First-principles data

* Cd2S2SeZn (space group I-4m2, #119): PET-OMAD-S (machine-learned potential) V/N 23.8 Å3/atom